DFT results

Crystal	Space group	Case	Theory	Result
(010)-oriented FeB-type TiSi surface	-	film thickness 9.1 Å	PW91	average DOS within approximately ±0.2 eV of the Fermi level 0.596 states/eV per atom
ilmenite-type MnSnO3	R-3	neutral Sn vacancy, 40-atom cell	GGA-PBE	average displacement of first-nearest-neighbor atoms away from the defect site 0.253 angstrom; max. displacement of host atoms 0.400 angstrom
Ti2BaAs2O	P4/mmm, tetragonal	phosphorus substituting for oxygen (P_{O}), substituted fraction x = 1/4	GGA-PBE	substitutional energy 4.93 eV
Sn3Se4S2	P-1, triclinic	two-dimensional crystal, 1 ML	r²SCAN+D3(BJ)	formation energy per atom -0.41 eV atom⁻¹